First-principles data

- Y6BiP2Te3 (No. 2): GGA-PBEsol electronic density of states near the Fermi level (within about 0.4 eV) 0.328 states/eV per atom
- Nb3Mo3AgAl (No. 146), Nb_Ag⁰ defect, 32-atom cell, μ_i = μ_i(pure element): GGA-PBEsol ΔE_f -1.11 eV